First-principles data

Task: estimate the ωB97X-D3(BJ) result for the gas-phase protolysis RhCp(CO)2 + CH3OH → Rh(CH3O)(CO)2 + CpH.
Answer: ΔS_rxn at 298 K and 1 bar 20.3 J/(mol K)

Task: estimate the ωB97X-D3(BJ) result for gas-phase silyl group transfer between HfI₄ and Si₂Cl₆ producing Hf(SiCl₃)I₃ and SiCl₃I (remark: an atom bridges the metal and another atom in the product).
Answer: ΔS_rxn at 298 K and 1 bar 27.5 J/(mol K) and zero-point energy correction to the reaction enthalpy -1.3 kJ/mol

Q: What does ωB97X-D3(BJ) give for gas-phase silyl group transfer between InF₃ and Si₂Cl₆ producing In(SiCl₃)F₂ and SiCl₃F?
A: The ΔS_rxn at 298 K and 1 bar is 16.6 J/(mol K) and the zero-point energy correction to the reaction enthalpy is 2.3 kJ/mol.

Q: What does ωB97X-D3(BJ) give for the protolytic ligand substitution of ZrF₄(g) with (CH₃)₂NNH₂(g) that produces Zr(CH₃N(CH₃)NH)F₃(g) and releases HF(g)?
A: The ΔS_rxn at 298 K and 1 bar is -21.4 J/(mol K) and the zero-point energy correction to the reaction enthalpy is -9.0 kJ/mol.

Task: estimate the ωB97X-D3(BJ) result for gas-phase silyl group transfer between ZrF₄ and SiHCl₃ producing Zr(SiCl₃)F₃ and HF (remark: an atom bridges the metal and another atom in the product).
Answer: ΔS_rxn at 298 K and 1 bar 0.1 J/(mol K) and zero-point energy correction to the reaction enthalpy -2.7 kJ/mol

Q: What does PBE0-D3(BJ) give for the gas-phase reaction ZrBr4 + NH3 → ZrBr3(NH2) + HBr (remark: not checked against measurements)?
A: The entropy of reaction at 298 K and 1 bar is 31 J/(mol K).

Q: What does PBE0-D3(BJ) give for the gas-phase reaction SrCp2 + NH3 → SrCp(NH2) + CpH (remark: not checked against measurements)?
A: The entropy of reaction at 298 K and 1 bar is 52 J/(mol K).

Task: estimate the ωB97X-D3(BJ) result for the gas-phase reaction MoO2Br2 + Si(OH)3(Si(OH)3) → MoO2(Si(OH)3)Br + SiBr(OH)3 (second reactant: a molecular model of an oxygen vacancy, which is an Si-Si bond; surface modeled: silica) (remark: a species has a lower, rearranged form).
Answer: ΔS_rxn at 298 K and 1 bar 23.3 J/(mol K) and zero-point energy correction to the reaction enthalpy -2.9 kJ/mol

Q: What does ωB97X-D3(BJ) give for the gas-phase abstraction Ru(acac)2(CO)2 + OH → Ru(CH3C(O)CHC(CH2)O)(acac)(CO)2 + H2O (acac: acetylacetonate)?
A: The ΔS_rxn at 298 K and 1 bar is 7.3 J/(mol K) and the zero-point energy correction to the reaction enthalpy is -1.4 kJ/mol.

Task: estimate the ωB97X-D3(BJ) result for the gas-phase silylation Ru(acac)2(CO)2 + SiH2Cl2 → Ru(SiHCl2)(acac)(CO)2 + Hacac (Hacac: acetylacetone (enol), acac: acetylacetonate).
Answer: ΔS_rxn at 298 K and 1 bar 23.6 J/(mol K) and zero-point energy correction to the reaction enthalpy 5.7 kJ/mol

Task: estimate the ωB97X-D3(BJ) result for the gas-phase silylation RhCl(PF3)2 + SiHCl3 → Rh(SiCl3)(PF3)2 + HCl (remark: an atom bridges the metal and another atom in the product).
Answer: ΔS_rxn at 298 K and 1 bar -22.6 J/(mol K) and zero-point energy correction to the reaction enthalpy -7.8 kJ/mol

Task: estimate the ωB97X-D3(BJ) result for Si(CH₃)₄ + CH₃ → Si(CH₂)(CH₃)₃ + CH₄ (abstraction, gas phase).
Answer: ΔS_rxn at 298 K and 1 bar 23.7 J/(mol K) and zero-point energy correction to the reaction enthalpy 3.5 kJ/mol

Task: estimate the ωB97X-D3(BJ) result for the gas-phase ligand-exchange reaction Sn(CH₃)₂Cl₂ + Al(CH₃)₃ → Sn(CH₃)₃Cl + Al(CH₃)₂Cl.
Answer: ΔS_rxn at 298 K and 1 bar 2.2 J/(mol K) and zero-point energy correction to the reaction enthalpy 3.3 kJ/mol

Q: What does ωB97X-D3(BJ) give for the gas-phase protolysis WO2Cl2 + (CH3)2NNH2 → WO2(CH3N(CH3)NH)Cl + HCl?
A: The ΔS_rxn at 298 K and 1 bar is -30.3 J/(mol K) and the zero-point energy correction to the reaction enthalpy is -12.0 kJ/mol.

Q: What does ωB97X-D3(BJ) give for the gas-phase protolysis RhCl3 + HBr → RhBrCl2 + HCl (remark: a ground state's spin is unsure)?
A: The ΔS_rxn at 298 K and 1 bar is 6.5 J/(mol K) and the zero-point energy correction to the reaction enthalpy is 0.9 kJ/mol.

Q: What does ωB97X-D3(BJ) give for the gas-phase ligand exchange Rh(EtCp)(chd) + AlH3 → RhH(chd) + AlH2(EtCp) (chd: 1,3-cyclohexadiene)?
A: The ΔS_rxn at 298 K and 1 bar is 53.5 J/(mol K) and the zero-point energy correction to the reaction enthalpy is 3.8 kJ/mol.

Q: What does ωB97X-D3(BJ) give for the gas-phase ligand-exchange reaction WF₆ + GeH₄ → WHF₅ + GeH₃F?
A: The ΔS_rxn at 298 K and 1 bar is 51.5 J/(mol K) and the zero-point energy correction to the reaction enthalpy is 2.2 kJ/mol.

Task: estimate the ωB97X-D3(BJ) result for the protolytic elimination of HCl from MoCl₄ + HBr to form MoBrCl₃ in the gas phase.
Answer: ΔS_rxn at 298 K and 1 bar 8.4 J/(mol K) and zero-point energy correction to the reaction enthalpy 0.8 kJ/mol

Q: What does ωB97X-D3(BJ) give for the gas-phase protolysis TiCpCl3 + HCl → TiCl4 + CpH?
A: The ΔS_rxn at 298 K and 1 bar is 11.2 J/(mol K) and the zero-point energy correction to the reaction enthalpy is 5.5 kJ/mol.

Q: What does ωB97X-D3(BJ) give for the gas-phase ligand exchange Pt(MeCp)(CH3)3 + GeH4 → PtH(MeCp)(CH3)2 + GeH3CH3?
A: The ΔS_rxn at 298 K and 1 bar is 21.2 J/(mol K) and the zero-point energy correction to the reaction enthalpy is 4.3 kJ/mol.

Task: estimate the ωB97X-D3(BJ) result for the gas-phase insertion Ti(N(CH3)2)2Cl2 + SiF2 → Ti(N(CH3)2)2(SiClF2)Cl.
Answer: ΔS_rxn at 298 K and 1 bar -177.2 J/(mol K) and zero-point energy correction to the reaction enthalpy 7.5 kJ/mol

Task: estimate the ωB97X-D3(BJ) result for the gas-phase reaction MoCp2 + SiH(OSiH3)3 → MoH(Si(OSiH3)3)Cp2 (second reactant: a molecular model of a hydride; surface modeled: silica).
Answer: ΔS_rxn at 298 K and 1 bar -219.2 J/(mol K) and zero-point energy correction to the reaction enthalpy 12.7 kJ/mol

Q: What does ωB97X-D3(BJ) give for the oxidative addition reaction Ni(PF₃)₃ + CH₃CH₂I → Ni(C₂H₅)I(PF₃)₃ in the gas phase (remark: the path may end in a higher isomer of the product)?
A: The ΔS_rxn at 298 K and 1 bar is -197.6 J/(mol K) and the zero-point energy correction to the reaction enthalpy is 5.6 kJ/mol.